{"compound": "HfO₂", "space_group": "Pca2₁, No. 29", "system": "Si(Hf)–V(O) pair, charge -3, spin 1/2, on the O site with 3 Hf at a mean 2.10 Å, about C1 symmetry, nucleus: Hf with 7 O at 2.06 to 2.26 Å, 5.48 Å from the atom with the most spin", "method": "DD-PBE0 on HSE06 geometries", "remark": "the electron may be partly the host's own", "N↑ − N↓ in the atom's Voronoi cell [electrons]": 0.007}
{"compound": "4H-SiC", "space_group": "P63mc", "system": "Sc on Si's site next to interstitial C, 4H polytype, charge -2, spin 1/2, on the quasi-cubic site of Si, about Cs symmetry, nucleus: Sc with 5 C at 2.09 to 2.17 Å, part of the defect, 2.09 Å from the atom with the most spin", "method": "PBEsol on HSE06 geometries", "N↑ − N↓ in the atom's Voronoi cell [electrons]": 0.111}